Compound, Symmetry, Case, Theory, Remark, Energy of substitution [eV]
ordered GeS1.5Se0.5, Cm, "As substitutional on Se (AsSe), substituted fraction x = 1/6", DFT (r2SCAN), doubtful: it includes the strain energy of another functional's geometry, 1.40
BaSb2Al2O7, R32, "Ga substitutional on Al (GaAl), substituted fraction x = 1/8", r2SCAN+D3(BJ), doubtful: it includes the strain energy of another functional's geometry, 3.25
Y2HfN3, I4/mmm, "La substitutional on Y (LaY), substituted fraction x = 1/10", DFT (r2SCAN), -, 1.69
InBiO4, Cmmm, "Cl substitutional on O (ClO) (next to 2 Bi and 1 In), substituted fraction x = 1/16", DFT (LDA), doubtful: it includes the strain energy of another functional's geometry, 0.94
IrGe4, P3121, "Zn substitutional on Ge (ZnGe) (site 2 of 3), substituted fraction x = 1/24", PET-OMAD-S (machine-learned potential), -, 0.59
TaNb2C2, R-3m, "Mo substitutional on Nb (MoNb), substituted fraction x = 1/14", vdW-DF2, doubtful: it includes the strain energy of another functional's geometry, 0.86
stannite Cu2HgGeS4, I-42m, "Bi substituting for S, 1 in 16", PBEsol+D3, doubtful: it includes the strain energy of another functional's geometry, 2.07
Co2NiAg, I4/mmm, "Li substituting for Ag, 1 in 9", DFT (r2SCAN), -, -0.57
hexagonal LiO, P63/mmc, "Mg substituting for Li (site 2 of 2), 1 in 16", MACE-MPA-0+D3(BJ) (machine-learned potential), -, -0.94
CoPdAu2In, P3m1, "Hg substitutional on In (HgIn), substituted fraction x = 1/6", r2SCAN+rVV10, -, 0.86
MgCd5S4Te2, Cm, "Cu substitutional on Cd (CuCd) (site 3 of 5), substituted fraction x = 1/15", PET-OMAD-S (machine-learned potential), -, 0.94
PbCdSeTe, R3m, "As substitutional on Te (AsTe), substituted fraction x = 1/7", hybrid DFT (HSE06), doubtful: it includes the strain energy of another functional's geometry, 2.10